Simulation summary

Within PBEsol, tetragonal NbS2 (P4_2/mnm) (at p = 2.5 GPa) is found to have a softest optical mode frequency at q = 0 (negative if unstable) of 28.64 cm-1.